DFT results

At the r2SCAN level, Sr2TaPt7P3 (I-4m2) shows a formation energy per atom of -0.94 eV/atom. According to r2SCAN+U+rVV10, Br8RbSn2V (P-1) has a centre of gravity of the occupied V 3d states with respect to the top of the valence band of -1.91 eV, a Br 4p orbital occupancy per atom of 5.4 and a centre of gravity of the occupied Br 4p states with respect to the top of the valence band of -2.21 eV. According to r2SCAN+rVV10, Br6In2Pa (P2_1/c) has a mean Bader charge on indium atoms of 0.76 e, a mean Bader charge on protactinium atoms of 2.30 e and a mean Bader charge on bromine atoms of -0.64 e. At the r2SCAN level, MgN2Sr2 (Ibam) shows a modulus of the magnesium nuclear quadrupole coupling e²Qq/h of 5.83 MHz, a maximum magnesium nuclear quadrupole resonance (NQR) frequency of 1.60 MHz, a principal component of the electric field gradient at the nitrogen site of -1.94 ×10²¹ V/m², a ηQ(N) of 0.28, a modulus of the nitrogen nuclear quadrupole coupling e²Qq/h of 0.961 MHz and a maximum nitrogen nuclear quadrupole resonance (NQR) frequency of 0.789 MHz.